Task: estimate the HSE06 result for Zr2CrN (P63/mmc) (remark: not the ground state).
Answer: net magnetic moment 0.69 μB per atom

Q: What does r²SCAN+D3(BJ) give for TiVSn2S8 (P2/m) (+2% isotropic strain within the (001) plane)?
A: The net magnetic moment is 0.08 μB per atom.

Q: What does PBEsol+SOC give for SmCo3B2 (P6/mmm) (-2.4% [0001] uniaxial strain)?
A: The net magnetic moment is 0.80 μB per atom.
When unstrained SmCo3B2 (P6/mmm) is measured, the saturation moment per atom is 0.0297 μB.

Task: estimate the r2SCAN result for ReAu3Cu (C2/c).
Answer: net magnetic moment 0.46 μB per atom